GeO2(101) (rutile type)–Ir(001) interface by r2SCAN+rVV10 (remark: this method failed a lab check: a work of adhesion's change between two substrates) -> work of separation 2.00 J/m², work of adhesion (at most twice the metal's surface energy) 2.00 J/m², contact angle 116 degrees
matlockite-type LaOBr(001)–Ru(0001) interface by r2SCAN+rVV10 with HSE06 band edges -> electron barrier 1.56 eV
I41/amd HfSiO4(110) on P42/mnm MnF2(101) by r2SCAN+rVV10 with HSE06 band edges -> valence offset (film less substrate) -0.86 eV, conduction offset (film less substrate) 1.61 eV
Fm-3m Fe3Si(111)/Fm-3m SrPo(100) contact by r2SCAN+rVV10 with HSE06 band edges (remark: this method failed a lab check: a barrier's change between two metals on one substrate) -> electron barrier 0.27 eV, hole barrier 1.23 eV
C2/m As2Te3(001) with a Pnma PbBr2(001) overlayer by r2SCAN+rVV10 with HSE06 band edges -> valence offset (film less substrate) -2.01 eV
CuS2 deposited on 6H-SiC(0001) by r²SCAN -> interface energy 1.02 J/m²
cubic perovskite-type SrVO3(110)–Bi(0001) interface by r2SCAN+rVV10 -> work of separation 0.38 J/m², work of adhesion (at most twice the metal's surface energy) 0.38 J/m², contact angle 77 degrees, spacing 2.42 Å
AgTa0.25Nb0.75O3/Ba0.5Ca0.5Sn0.25Ge0.75O3 interface, strained to AgTa0.25Nb0.75O3 (001) by a dielectric-dependent hybrid + spin-orbit coupling -> hole barrier from the first layer into the second 0.794 eV, computed first layer's gap 2.465 eV, computed second layer's gap 2.837 eV
I-42d ZnSnAs2(110) on P63/mmc MoS2(0001) by r2SCAN+rVV10 -> work of separation 0.26 J/m², shortest distance across 3.21 Å, interface dipole -0.12 eV
SiGe (43.75% Ge)/Ge interface, strained to Si0.25Ge0.75 (001) by HSE06 + spin-orbit coupling -> electron barrier from the first layer into the second 0.352 eV, hole barrier from the first layer into the second -0.447 eV, computed first layer's gap 0.798 eV, computed second layer's gap 0.704 eV
P63mc InN(11-20) on Ibam Ba2ZnSb2(110) by r2SCAN+rVV10 -> work of separation 0.83 J/m², shortest distance across 2.71 Å, interface dipole 2.11 eV
β-(Al0.75Ga0.25)2O3/β-(Al0.25Ga0.75)2O3 interface, strained to β-Al0.25Ga1.75O3 (010) by a dielectric-dependent hybrid + spin-orbit coupling -> electron barrier from the first layer into the second -0.993 eV, computed first layer's gap 6.705 eV, computed second layer's gap 5.513 eV
Ni2In3 on α-Ga2O3(0001) by r2SCAN with HSE06 band edges (remark: this method failed its lab check) -> electron barrier 1.45 eV, hole barrier 3.17 eV
Fm-3m CaF2(111) with a Pmn21 Ag3PS4(010) overlayer by r2SCAN+rVV10 with HSE06 band edges -> valence offset (film less substrate) 3.96 eV, conduction offset (film less substrate) -3.24 eV
R-3c Ga2O3(0001) on Fm-3m Au(111) by r2SCAN+rVV10 (remark: this method missed its lab check) -> electronic permittivity of the film along the normal 3.95
Pm-3m Ti3AlN(110) on Pbam Ti9Se2(010) by r2SCAN+rVV10 -> work of separation 3.22 J/m², shortest distance across 2.53 Å, contact potential -0.57 eV